Computed values

Within r²SCAN, Cu at the Σ7 (321)[-111] symmetric tilt grain boundary in fcc Rh (most stable site, one solute atom per 0.81 nm²) is found to have a shortest Cu-Rh distance from the solute of 2.45 Å, a Bader charge of the Cu solute of 0.17 e and a Voronoi polyhedral volume of the Cu solute atom of 13.6 Å3.